crystal	space group	case	method	remark	result
alpha-alumina	-	ruthenium substitutional on aluminum, most stable configuration of each charge state	r2SCAN meta-GGA	the supercell may bias an open shell's anisotropy; not checked against measurements	slope of the defect formation energy versus biaxial strain in the (001) plane (tensile positive) for charge state 0 -169 meV/%; formation energy change per unit tensile strain under [100] uniaxial stress, defect charge 0 -60 meV/%
InGaZnO4 (IGZO)	P2/m	fluorine–aluminum complex (F(i)–Al(Ga)), cation-ordered structure, lowest-energy configuration for each charge state	HSEsol	the supercell may bias an open shell's anisotropy; not checked against measurements	slope of the defect formation energy versus biaxial strain in the (001) plane (tensile positive) for charge state 0 -200 meV/%; formation energy change per unit tensile strain under [100] uniaxial stress, defect charge 0 -55 meV/%
β-Ga2O3	C2/m	Au on Ga's site, in its lowest form at each charge	HSE06 hybrid DFT	the supercell may bias an open shell's anisotropy; not checked against measurements	strain derivative of the defect formation energy, dE_f/dε, for biaxial tension in the (001) plane, q = +1, EF at the VBM -95 meV/%; formation energy change per unit tensile strain under [100] uniaxial stress, q = +1, EF at the valence band maximum 12 meV/%
β-silicon nitride	-	osmium substitutional on silicon, most stable configuration of each charge state	DD-r2SCAN	the supercell may bias an open shell's anisotropy; not checked against measurements	strain derivative of the defect formation energy, dE_f/dε, for biaxial tension in the (001) plane, q = +1, EF at the VBM -129 meV/%; strain derivative of the defect formation energy for uniaxial stress along [100] (tensile strain positive), charge state +1, EF at the VBM, minimum over defect orientations -84 meV/%; max. dE_f/dε over orientations (uniaxial stress ∥ [100], tensile ε > 0, q = +1, EF = E_VBM) 21 meV/%
sinoite (disilicon dinitride oxide)	-	carbon substitutional on nitrogen, most stable configuration of each charge state	DD-r2SCAN	the supercell may bias an open shell's anisotropy; not checked against measurements	slope of the defect formation energy versus biaxial strain in the (001) plane (tensile positive) for charge state 0 -54 meV/%; formation energy change per unit tensile strain under [100] uniaxial stress, defect charge 0 -7 meV/%
HfZrO4	Pc	W on Hf's site next to a vacancy of Hf, an ordered alloy, in its lowest form at each charge	r2SCAN meta-GGA	the supercell may bias an open shell's anisotropy; not checked against measurements	strain derivative of the defect formation energy, dE_f/dε, for biaxial tension in the (001) plane, q = -3, EF at the VBM -41 meV/%; formation energy change per unit tensile strain under [100] uniaxial stress, q = -3, EF at the valence band maximum 39 meV/%
alpha-quartz silica	-	vacancy–carbon complex (V(O)–C(Si)), most stable configuration of each charge state	DD-r2SCAN	the supercell may bias an open shell's anisotropy; depends on the cell's size; not checked against measurements	strain derivative of the defect formation energy, dE_f/dε, for biaxial tension in the (001) plane, q = -1, EF at the VBM 9 meV/%; strain derivative of the defect formation energy for uniaxial stress along [100] (tensile strain positive), charge state -1, EF at the VBM, minimum over defect orientations -79 meV/%; max. dE_f/dε over orientations (uniaxial stress ∥ [100], tensile ε > 0, q = -1, EF = E_VBM) 47 meV/%
cubic yttrium oxide	Ia-3	oxygen divacancy (V(O)–V(O)), most stable configuration of each charge state	HSE06 hybrid DFT	the supercell may bias an open shell's anisotropy; not checked against measurements	lower bound over defect orientations of the formation energy change per unit tensile biaxial strain in the (001) plane, charge -1, Fermi level at VBM -63 meV/%; largest (most positive) strain derivative of the formation energy among defect orientations, (001) biaxial tension, charge state -1, Fermi level at the valence band maximum -29 meV/%; strain derivative of the defect formation energy for uniaxial stress along [110] (tensile strain positive), charge state -1, EF at the VBM, minimum over defect orientations -25 meV/%; max. dE_f/dε over orientations (uniaxial stress ∥ [110], tensile ε > 0, q = -1, EF = E_VBM) -1 meV/%